[HSE] monoclinic zirconium oxide, vacancy-magnesium pair (V_O–Mg_Zr), charge +1, spin 1/2, on the O site with 3 Zr at a mean 2.09 Å, about C1 symmetry, nucleus: O with 2 Zr at 2.01 to 2.12 Å and 1 Mg at 2.12 Å, 2.57 Å from the atom with the most spin (remark: this charge is never the stable one): isotropic part of the ¹⁷O hyperfine tensor = -18.0 MHz, anisotropic ¹⁷O hyperfine coupling constant b (A∥ = a + 2b) = -12.4 MHz, quadrupolar coupling constant χ of oxygen-17 = 1.64 MHz, electric field gradient asymmetry parameter = 0.46, site spin magnetisation (Voronoi-cell integration) = 0.071 electrons, l = 0 projected spin population in the atom's PAW sphere = 0.003 electrons
[HSE] rhombohedral Bi2Se3 (R-3m), Sb on Bi's site (remark: this method missed its lab check): single stable charge state of the dopant = 0.00 e